DFT results

Calculations on Mg3Hg3S4Se2 (space group P4mm) with r2SCAN yield a formation energy of -0.79 eV/atom.
Calculations on In6SbPTe4 (space group C2/m) with AM05 (remark: doubtful: it includes the strain energy of another functional's geometry) yield a formation energy of -0.20 eV/atom.
With MACE-MPA-0 (machine-learned potential), we obtain for Sn3Pb3Si4Ge2 (space group Cm) a formation energy of 0.24 eV/atom.
Calculations on Sn5C2Ge3 (space group Cm) with PBEsol yield a formation energy of 0.46 eV/atom.
Calculations on Sn8PbSi (space group I-4) with PET-OMAD-S (machine-learned potential) yield a formation energy of 0.07 eV/atom.
With r²SCAN+SOC, we obtain for Ta2VN3 (space group P-62c) a formation energy of -1.26 eV/atom.
Calculations on YScGa (space group P4/nmm) with vdW-DF-cx yield a formation energy of -0.49 eV/atom.
Calculations on InGa3AlP5 (space group R3m) with PET-OMAD-S (machine-learned potential) yield a formation energy of -0.37 eV/atom.
Calculations on Zr2AuAs4 (space group P-4m2) with PBEsol yield a formation energy of -0.73 eV/atom.
Calculations on Sn2F3Br (space group Cmcm) with PBEsol+D3 (remark: doubtful: it includes the strain energy of another functional's geometry) yield a formation energy of -1.95 eV/atom.
With r²SCAN-L, we obtain for ZrZn3 (space group Pm-3m) (remark: doubtful: it includes the strain energy of another functional's geometry) a formation energy of -0.26 eV/atom.
With HSE06, we obtain for BeCdGe2P4 (space group I-4) a formation energy of -0.21 eV/atom.
With LDA, we obtain for GaAl3PAs3 (space group Cm) a formation energy of -0.47 eV/atom.
Calculations on InAl3As4 (space group P3m1) with rev-vdW-DF2 yield a formation energy of -0.39 eV/atom.
Calculations on CaY2InO (space group P4/mmm) with SevenNet-0 (machine-learned potential) yield a formation energy of -1.49 eV/atom.
Calculations on HfTi3N4 (space group Pmmm) with optPBE-vdW yield a formation energy of -1.86 eV/atom.